Simulation summary

r2SCAN+rVV10 gives a free-standing (111) film of 5 cation layers cut from polar orthorhombic (Pca21) ZrO2 (polar axis c, at -1.5% biaxial strain, bare) (remark: not checked against measurements) a ratio of mid-film to bulk polar displacement along the bulk polar direction of 69 %, an in-plane polar displacement of cations relative to anions at the film centre (magnitude) of 0.209 Å and a mid-slab polar offset of cations from anions in the direction of the positive surface of 0.069 Å. r2SCAN+rVV10 predicts that a substrate-free HfO2 film with a thickness of 6 cation layers, cut parallel to the (101) plane of the polar Pca21 crystal (bare slab, polar direction along c) (remark: not checked against measurements; it may have no barrier to the lower form; only metastable) has a ratio of mid-film to bulk polar displacement along the bulk polar direction of 68 %, an in-plane polar displacement of cations relative to anions at the film centre (magnitude) of 0.219 Å and a mid-slab polar offset of cations from anions in the direction of the positive surface of 0.066 Å. r2SCAN+rVV10 gives a substrate-free Hf0.5Zr0.5O2 film with a thickness of 5 cation layers, cut parallel to the (111) plane of the polar Pca21 crystal ([001] polar axis, Hf and Zr on alternating atomic planes, adsorption of 3 H2O per face plus transfer of 1 H⁺ from the positive to the negative face in each 45 Å² cell) (remark: not checked against measurements) a ratio of mid-film to bulk polar displacement along the bulk polar direction of 102 %, an in-plane polar displacement of cations relative to anions at the film centre (magnitude) of 0.236 Å and a mid-slab polar offset of cations from anions in the direction of the positive surface of 0.176 Å.